Compound; Symmetry; Case; Theory; Remark; Result
SnNb2S6; -; sheet; PBE; doubtful; N(E) within ~0.2 eV of EF 0.231 states/eV per atom
ZnNiBi2; P-3m1; -; vdW-DF-C09; -; bulk modulus 80 GPa